HSE06 run on hexagonal Zn₃Cu₂PtHf₃ (P6̄2m, hexagonal), (101̄0) facet, film 5.9 angstroms in thickness (remark: doubtful: it includes the strain energy of another functional's geometry) finished: surface energy = 2.17 J/m²
HSE06 run on monoclinic CsAsH₂ (Cm, monoclinic), (010) facet, film 11.9 angstroms in thickness finished: ionization potential = 3.95 eV
SCAN+rVV10 run on hexagonal ordered Na₀.₅Li₀.₅O (P6₃/mmc, hexagonal), (112̄0) facet, film 8.2 angstroms in thickness (remark: doubtful: it includes the strain energy of another functional's geometry) finished: surface energy = 0.96 J/m²
HSE06 run on cubic ZnPdRhY (F4̄3m, cubic) (remark: doubtful: it includes the strain energy of another functional's geometry) finished: energy of formation = -0.85 eV per atom
LDA run on monoclinic Cd₃SeTe₂ (Cc, monoclinic), arsenic replacing selenium (AsSe), 1-in-6 replacement finished: calculated widest gap near the Fermi level = 0.303 eV, calculated gap between filled and empty levels = 0.000 eV
HSE06 run on trigonal Cu₂Rh (P3̄m1, trigonal), (0001) facet, film 12.5 angstroms in thickness (remark: doubtful: it includes the strain energy of another functional's geometry) finished: surface energy = 1.51 J/m²
r²SCAN run on cubic GaIrRuV (F4̄3m, cubic), (110) facet, film 4.2 angstroms in thickness finished: density of states within about 0.2 eV of the Fermi level = 0.588 states/eV per atom, spin polarisation near the Fermi level = 1.04 %
PBEsol run on TaSi2 (P3112), Fe substituting for Ta, 1 in 9 finished: substitution energy = 1.56 eV
mTASK run on orthorhombic ReWSe₄ (Pmmn, orthorhombic), two-dimensional (2D) nanosheet, 2-layer finished: calculated band gap = 0.00 eV
LDA run on LaBi2Sb2 (Cmcm), (001) surface, 7.1 Å film finished: surface energy = 0.61 J/m²
r2SCAN+SOC run on trigonal InAu₃Sc₂ (P3̄m1, trigonal), neutral indium-on-scandium antisite (InSc) (next to 8 Au, 3 In and 3 Sc), periodic cell with 36 atoms finished: density of states within about 0.4 eV of the Fermi level = 0.441 states/eV per atom
PBEsol run on rhombohedral GaIn₃PSb₃ (R3m, rhombohedral), (112̄0) facet, film 11.1 angstroms in thickness finished: ionization potential = 4.66 eV
HISS run on orthorhombic Al₂CuAu₆ (Fmmm, orthorhombic), lead replacing aluminum (PbAl), 1-in-6 replacement finished: density of states within about 0.4 eV of the Fermi level = 0.246 states/eV per atom
MACE-MPA-0 (machine-learned potential) run on chalcopyrite-type CuPN₂, indium replacing phosphorus (InP), 1-in-8 replacement finished: substitution energy = 2.11 eV
PET-MAD-S 1.6 (machine-learned potential) run on monoclinic ReMo₂S₄Se₂ (Cm, monoclinic) (remark: doubtful: it includes the strain energy of another functional's geometry) finished: energy of formation = -0.73 eV per atom
PBEsol run on orthorhombic PtTa (Cmcm, orthorhombic) (remark: without LO-TO splitting) finished: top optical phonon = 195 cm⁻¹
LDA run on rhombohedral PtMn₃Nb₂ (R3̄m, rhombohedral), silver replacing platinum (AgPt), 1-in-4 replacement finished: density of states within about 0.4 eV of the Fermi level = 1.190 states/eV per atom
HSE06 run on monoclinic ordered Mg₀.₁₂₅Zn₀.₈₇₅O (C2, monoclinic), neutral vacancy on the oxygen sublattice (VO) (site 2 of 4), periodic cell with 32 atoms finished: calculated widest gap near the Fermi level = 2.793 eV, calculated gap between filled and empty levels = 2.793 eV
r2SCAN+rVV10 run on orthorhombic ordered MoS₀.₅Se₁.₅ (Pmn2₁, orthorhombic) finished: density = 6.373 g/cm³, mean distance to the nearest neighbour = 2.465 Å, lattice constant a = 3.271 Å, lattice constant b = 5.663 Å, lattice constant c = 12.96 Å, mean distance from Se to its 3 nearest neighbours = 2.526 Å
HSE12s run on orthorhombic Hg₂MgSSe₂ (Cmc2₁, orthorhombic), (010) facet, film 10.9 angstroms in thickness finished: calculated smallest direct gap = 1.902 eV
PBEsol run on monoclinic Ga₄Co₂Zr₃ (C2/m, monoclinic), (110) facet, film 14.9 angstroms in thickness finished: surface energy = 1.99 J/m²
PBEsol run on W2MoCrN4 (P-6m2), (11-20) surface, 4.2 Å film finished: work function = 4.20 eV
HSE06 run on monoclinic In₃AlMg₂Te₈ (C2, monoclinic) finished: hole mass (harmonic mean over directions) = 0.521 m_e, energy of mixing from MgAl2Te4 and MgIn2Te4 in the Ama2 structure = 1.058 meV/atom
PBEsol run on hexagonal CoMn₃ (P6₃/mmc, hexagonal), (0001) facet, film 3.9 angstroms in thickness finished: surface energy = 3.11 J/m²
r²SCAN run on Rh6Zn5B (Immm), (001) surface, 12.2 Å film finished: work function = 4.67 eV
PET-MAD-S 1.6 (machine-learned potential) run on Cd4AsSe2I (I-42m), Cl substituting for Se, 1 in 8 finished: substitution energy = 0.05 eV
PBEsol run on tetragonal ZnTiZr₄ (P4/mmm, tetragonal) finished: volume = 19.9 Å³ per atom
optB88-vdW run on Sn3Ge7Si2 (C2), neutral Sn vacancy (next to 3 Ge and 1 Sn), 36-atom cell, from the pure elements (remark: doubtful: it includes the strain energy of another functional's geometry) finished: defect formation energy = 0.39 eV
HSE06 run on monoclinic Al₂Ga₂Mn₃ (C2/m, monoclinic), (100) facet, film 4.0 angstroms in thickness (remark: doubtful: it includes the strain energy of another functional's geometry) finished: surface energy = 1.23 J/m²
PBEsol run on tetragonal Cr₂As (P4/nmm, tetragonal) (remark: doubtful) finished: net moment = 0.21 μB per atom
EAM (force field) run on hexagonal AlAgZr (P6₃/mmc, hexagonal) (remark: doubtful: it relaxed to a cell whose proportions differ from the given one's by over 8%; without LO-TO splitting) finished: top optical phonon = 243 cm⁻¹
r²SCAN run on Co4NiCu3 (R-3m), neutral Ni vacancy, 32-atom cell, from the pure elements finished: defect formation energy = 1.37 eV